Calculated properties

Q: What does r2SCAN meta-GGA give for ScIn2Sn (P4/mmm, no. 123) (NM calculation)?
A: The density is 7.02 g/cm³, the cohesive energy is 3.37 eV/atom and the states at Fermi level is 0.45 per eV per atom.

Task: estimate the r²SCAN+U result for AlCrSbO6 (P312, no. 149).
Answer: density 5.65 g/cm³ and energy above competing phases 71 meV/atom

Task: estimate the r²SCAN+rVV10 result for Heusler Rh2MnGe (Fm-3m).
Answer: density 10.17 g/cm³, energy above competing phases -20 meV/atom, cohesive energy 5.39 eV/atom and states at Fermi level 0.28 per eV per atom

Task: estimate the r²SCAN+U result for Cs2Co5O10 (C2/m, no. 12).
Answer: density 4.31 g/cm³ and energy above competing phases 104 meV/atom

Task: estimate the r²SCAN+D4 result for Li2ZrSiO5 (P4/nmm, no. 129).
Answer: density 3.62 g/cm³ and energy above competing phases 61 meV/atom

Q: What does r²SCAN+U give for VSbO4 (vanadium antimonate) (I4_1md, no. 109)?
A: The density is 5.94 g/cm³.
Experimentally, VSbO4 (P42/mnm) has a density of 5980 kg/m³.

Q: What does r2SCAN meta-GGA give for K3Au3As2 (R-3m, no. 166)?
A: The density is 6.44 g/cm³, the energy above competing phases is -56 meV/atom and the cohesive energy is 2.89 eV/atom.

Q: What does r2SCAN meta-GGA give for LaTeF (Pnma, no. 62)?
A: The density is 6.13 g/cm³, the energy above competing phases is 27 meV/atom and the cohesive energy is 5.40 eV/atom.

Task: estimate the DFT (PBE) result for LiCaGa2Ge2 (P-3m1, no. 164).
Answer: density 4.63 g/cm³, energy above competing phases 35 meV/atom, cohesive energy 3.07 eV/atom and states at Fermi level 0.23 per eV per atom

Q: What does r2SCAN meta-GGA give for LiReO4 (I41/a)?
A: The density is 5.54 g/cm³ and the cohesive energy is 5.34 eV/atom.
In experiments on LiReO4 (phase not stated), the density is 4.61 g/cm³.

Q: What does DFT (PBE) give for RbSbSe2 (C2/c, no. 15)?
A: The density is 3.90 g/cm³, the energy above competing phases is -24 meV/atom and the cohesive energy is 2.89 eV/atom.

Task: estimate the r2SCAN meta-GGA result for GaSnPN4 (I-4).
Answer: density 5.24 g/cm³ and cohesive energy 4.45 eV/atom

Q: What does DFT (PBE) give for MnFe2As (Fm-3m, no. 225)?
A: The density is 8.67 g/cm³, the energy above competing phases is 106 meV/atom, the cohesive energy is 4.20 eV/atom and the states at Fermi level is 0.87 per eV per atom.

Q: What does r²SCAN+rVV10 give for Nd2N3 (I-43d, no. 220)?
A: The density is 7.85 g/cm³ and the energy above competing phases is 201 meV/atom.

Task: estimate the DFT (PBE) result for BaB4O7 (C2).
Answer: density 4.44 g/cm³ and cohesive energy 6.64 eV/atom
Experimentally, BaB4O7 (monoclinic, P21/c) has a density of 3.57 g/cm³ (single crystal).

Task: estimate the r²SCAN+U result for CsCr2F11 (I222, no. 23).
Answer: density 3.13 g/cm³ and energy above competing phases 12 meV/atom

Task: estimate the optB86b-vdW result for SnP2Se6 (R3, no. 146).
Answer: density 4.69 g/cm³ and energy above competing phases 3 meV/atom

Q: What does r2SCAN meta-GGA give for MnFeO2(OH)2 (Fdd2, no. 43)?
A: The density is 4.47 g/cm³, the energy above competing phases is 19 meV/atom and the cohesive energy is 4.55 eV/atom.

Task: estimate the r2SCAN meta-GGA result for Fe2CoIr (Fm-3m, no. 225).
Answer: density 11.86 g/cm³, energy above competing phases 23 meV/atom, cohesive energy 5.48 eV/atom and states at Fermi level 0.63 per eV per atom

Q: What does r2SCAN meta-GGA give for CaCdSi2O6 (C2/c, no. 15)?
A: The density is 4.15 g/cm³, the energy above competing phases is 23 meV/atom and the cohesive energy is 5.75 eV/atom.

Task: estimate the r2SCAN meta-GGA result for LiRuGe (Cmcm).
Answer: density 7.54 g/cm³, energy above competing phases 1 meV/atom, cohesive energy 4.24 eV/atom and states at Fermi level 0.29 per eV per atom

Task: estimate the r2SCAN meta-GGA result for Cs2KOsO4(O2) (Imm2, no. 44).
Answer: density 5.18 g/cm³ and cohesive energy 4.11 eV/atom

Task: estimate the r2SCAN meta-GGA result for NaBrF4 (sodium tetrafluorobromate) (I4/mcm, no. 140).
Answer: density 3.50 g/cm³, energy above competing phases -80 meV/atom and cohesive energy 2.66 eV/atom

Task: estimate the DFT (PBE) result for K5LiO2I2 (Pbam, no. 55).
Answer: density 2.88 g/cm³, energy above competing phases 37 meV/atom and cohesive energy 2.81 eV/atom